- Hf$_2$NbSn (space group Cmcm): r2SCAN cell volume per atom 20 Å³ per atom
- CuCd$_2$GaTe$_4$ (space group I$\bar{4}$): r2SCAN clamped-ion dielectric permittivity ε(∞) 9.39
- manganese orthostannate (Mn$_2$SnO$_4$) (space group P4$_3$22), temperature: 300, mass of: Sn, mass: 47.9: Boltzmann equation in r²SCAN+U, with Sn's mass set to 47.9 mean phonon Γ/ω at 300 K (r2SCAN+U BTE, atomic mass of one species altered) 1.79 %, κ$_C$/(κ$_P$ + κ$_C$) at T = 300 K (phonon BTE, r2SCAN+U, mass substitution on one element) 5.31 %, 4ph share of the total scattering rate of heat-carrying phonons at 300 K (r2SCAN+U phonon BTE, mass substitution on one element) 4.4 %, phonon mean free path at 50% cumulative lattice thermal conductivity at 300 K (BTE, r2SCAN+U, one element's mass changed) 142.8 nm
- CrB-type strontium monosilicide: isotropic Eliashberg theory in r²SCAN r2SCAN superconducting transition temperature from isotropic Eliashberg theory including any spin-orbit correction 0.0 K
- Ag$_2$ZnGeTe$_4$ (space group I$\bar{4}$): HSE06 magnetic moment 0.0 Bohr magnetons per atom
- Ca$_2$PdGa$_7$ (space group P$\bar{4}$m2): r2SCAN electron group velocity at the Fermi surface 8.25 10⁵ m/s, Drude plasma frequency for E ∥ a 5.66 eV, ħω_p,b 5.66 eV, plasma frequency ω$_p$ along c 3.31 eV
- Rh4SnSb (space group Cmcm): r2SCAN signed spin polarisation of the current (majority +, minority −) 0.00 %, min. plasma freq. over all directions 2.27 eV, maximum directional plasma frequency ω$_p$,max 3.66 eV, resistivity × mean free path (ρλ) 17.2 10⁻¹⁶ Ω m², ρλ along the best axis 13.6 10⁻¹⁶ Ω m², product of bulk resistivity and mean free path along the least favourable axis 23.1 10⁻¹⁶ Ω m²
- tetragonal BaO2 (space group I4/mmm): r²SCANh theoretical E$_{gap}$ 3.5 eV
- HfNiBi (space group F$\bar{4}$3m): r²SCAN, intrinsic part, bands filled at 300 K intrinsic spin Hall conductivity calculated with r²SCAN -84 ħ/e S/cm, collinear spin Hall conductivity from r2SCAN with spins parallel to the spin current 0 ħ/e S/cm
- Sc$_2$ZnGa$_5$ (space group Pbam): r2SCAN modulus of rigidity (G) 64 GPa, Young's modulus E 155 GPa
- Fe$_6$Ga (space group R$\bar{3}$m): phonons alone in PBEsol, with the spins held in order, at 300 K electron mean free path due to electron-phonon scattering at 300 K 5.0 nm, intrinsic (phonon-limited) resistivity ρ at 300 K 28.21 μΩ-cm
- Rb$_3$O (space group P6$_3$/mcm): r²SCAN, for the best-conducting or the mean polarisation interband onset energy (interband ε₂ = 1, best-conducting or average polarisation) 1.49 eV, energy of the lowest-lying plasmon mode for the most conducting or the mean polarization 1.33 eV
- BaMg$_5$Sb$_4$ (10$\bar{1}$2) surface (space group P$\bar{3}$m1): r²SCAN+rVV10 surface energy γ 0.5 J/m^2
- Ba$_3$Ru$_2$TaO$_9$ (space group P6$_3$/mmc): r²SCAN+DMFT at 600 K with no U on the anions, paramagnetic, from the conductivity under 0.5 eV plasma energy from the DMFT conductivity integrated up to 0.5 eV 1.53 eV
- Sr5Al6O14 (space group Cmc21): r2SCAN modulus of rigidity (G) 33 GPa, Young's modulus E 90 GPa
- KYBeF$_6$ (space group P2$_1$/m): r2SCAN max. principal κ$_L$ (300 K, BTE, r2SCAN) 1.51 W/(m·K)
- defect chalcopyrite HgIn$_2$Te$_4$: r²SCAN+rVV10 lattice thermal conductivity along the a axis at 300 K from the Boltzmann transport equation with r2SCAN 1.54 W/(m·K), κ$_{lat}$,b (300 K, BTE, r2SCAN) 1.54 W/(m·K), c-axis lattice thermal conductivity at 300 K from the Boltzmann transport equation with r2SCAN 1.44 W/(m·K), thermal-conductivity-weighted median phonon mean free path at 300 K from r2SCAN BTE calculations 52.2 nm, isotropic average of the lattice thermal conductivity tensor at 300 K without isotopic disorder (phonon Boltzmann equation, r2SCAN meta-GGA) 1.52 W/(m·K), 4-phonon to total scattering rate ratio for heat-carrying modes (phonon BTE, r2SCAN, 300 K) 17.4 %
- BaPtBi (space group P$\bar{6}$m2), gap: HSE06, wavelength: 365, period: 100, width: 30, height: 150: Meep, on PBEsol wire-grid polarizer extinction ratio at 365 nm 23.1 dB, wire-grid polarizer transmittance at 365 nm 65 %
- Sr$_2$Cd$_6$In (space group P$\bar{3}$m1), element: Sr: PBEsol, harmonic PBEsol rms displacement of Sr along one axis at 298 K 0.133 angstrom
- microcline (KAlSi$_3$O$_8$): r2SCAN cell volume per atom 14 Å³ per atom
- ordered CuGaTe$_{0.5}$Se$_{1.5}$ (space group C2), temperature: 900, bands: hse06, carriers: holes, doping: 19: r²SCAN's bands fitted to HSE06's (without spin-orbit coupling) E$_g$ (HSE06) of the input bands 1.30 eV
- Fe$_{13}$Ge$_3$ (111) surface (space group Pm$\bar{3}$m): r2SCAN surface energy γ 2.1 J/m^2
- SrNiAs$_2$ (111) surface (space group Cmcm), spin-paired calculation: r²SCAN+rVV10 workfunction 4.0 eV
- Ni5GaAl2 (space group Cmmm), (001) surface, no spin: r2SCAN surface energy γ 2.2 J/m^2
- copper magnesium tin selenide (Cu$_2$MgSnSe$_4$) (space group I$\bar{4}$2m): r²SCAN+rVV10 magnetic moment 0.0 Bohr magnetons per atom
- HfTiN$_2$ (space group P4/mmm): Eliashberg theory (on r²SCAN's linear response, with PBEsol's spin-orbit correction) linear specific heat coefficient γ$_{el}$ (r2SCAN, incl. any SOC correction) 7.71 mJ/(mol K²), T$_c$ (anisotropic Eliashberg, r2SCAN, any SOC correction included) 17.7 K, electron-phonon coupling constant 1.03, superconducting transition temperature from isotropic Eliashberg theory 15.9 K, r2SCAN Fermi-surface spread of the superconducting gap Δ$_k$, including any spin-orbit correction 65 %, defect-free London length λ$_L$ 36 nm
- TiVInC (0001) surface (space group P$\bar{3}$m1): r2SCAN surface energy γ 1.7 J/m^2
- CaMg$_4$O$_2$(AsO$_4$)$_2$ (space group P$\bar{1}$), spin-paired calculation: r²SCAN+U ρ$_{calc}$ 3.38 g/cm³
- BeRh2O4 (space group Pnma): r2SCAN lattice thermal conductivity along the a axis at 300 K from the Boltzmann transport equation with r2SCAN 62.84 W/(m·K), κ$_{lat}$,b (300 K, BTE, r2SCAN) 74.92 W/(m·K), c-axis lattice thermal conductivity at 300 K from the Boltzmann transport equation with r2SCAN 65.46 W/(m·K), thermal-conductivity-weighted median phonon mean free path at 300 K from r2SCAN BTE calculations 214.2 nm, isotropic average of the lattice thermal conductivity tensor at 300 K without isotopic disorder (phonon Boltzmann equation, r2SCAN meta-GGA) 68.06 W/(m·K), 4-phonon to total scattering rate ratio for heat-carrying modes (phonon BTE, r2SCAN, 300 K) 2.0 %
- Pr$_4$Ni$_3$C$_5$ (space group C2/m): r2SCAN cell volume per atom 16 Å³ per atom
- TiPtZn2 (space group Fm-3m): r2SCAN ρ$_{calc}$ 10.79 g/cm³, energy above the convex hull of competing phases 87 meV/atom, cohesive energy of the solid 3.83 eV per atom, D(E$_F$) 0.56 per eV per atom
- HfNb$_2$Mo (space group Fm$\bar{3}$m): r2SCAN modulus of rigidity (G) 36 GPa, Young's modulus E 102 GPa